Calculated properties

At the GGA-PBEsol level, GaMnSi (I4/mmm, no. 139) shows a bulk modulus of 151 GPa.
At the HSE level, Li<sub>2</sub>Na<sub>2</sub>Cs<sub>4</sub>TeSe<sub>3</sub> (Fmm2, no. 42) (1.5 GPa) shows a volume of 31 Å³/atom.
According to r²SCAN, BeCsBr<sub>3</sub> (Cmc2<sub>1</sub>, no. 36) has a mean electron mass of 0.36 m_e.
According to GGA-PBEsol, CrBiO<sub>3</sub> (R3c, no. 161) has a calculated band gap of 1.2 eV. When CrBiO3 (C2/c) is measured, the band gap is 2.7 eV (approximate value).
At the GGA-PBEsol level, Nb2RuMo (Pmmm) shows a bulk modulus of 244 GPa.
At the Hartree-Fock level, TlSe-type GaInSe<sub>2</sub> (I4/mcm, no. 140) shows a volume of 31 Å³/atom.
According to PET-OMat-S (machine-learned potential), Pd2AgZn (P4/mmm) has a lowest optical phonon at the zone centre (negative if imaginary) of 108.1 cm⁻¹.
According to rVV10, trigonal Zr2SSeTe2 (P3m1, No. 156) (-1% biaxial strain in the (0001) plane) has a density of states within about 0.2 eV of the Fermi level of 0.247 states/eV per atom, an energy relative to the unstrained cell of 1.822 meV/atom and a mean in-plane stress, positive in tension of -0.974 GPa.
According to GGA-PBEsol, ZrCu<sub>2</sub>Te<sub>3</sub> (C2/m, no. 12) (8 GPa) has a lowest optical phonon at the zone centre (negative if imaginary) of 40.92 cm⁻¹.
According to HSE, stannite-type SnCoCu<sub>2</sub>Se<sub>4</sub> has a largest spin moment on one atom of 2.410 μB.
At the HSE level, GePb<sub>2</sub>Si<sub>2</sub>C<sub>4</sub>Sn (P1, no. 1) (+0.5% strain applied along the [001] axis) shows a lowest optical phonon at the zone centre (negative if imaginary) of 91.64 cm⁻¹.
At the PET-OMAD-S+D3(BJ) (machine-learned potential) level, Y2SSe2 (R-3m) shows a lowest optical phonon at the zone centre (negative if imaginary) of 68.51 cm⁻¹.